Calculated properties

When Ag₆TlKSe₄ (Cm, monoclinic) is calculated with PBE, the mixing enthalpy with respect to C2/m KAg₃Se₂ and C2/m TlAg₃Se₂ is -0.565 meV/atom.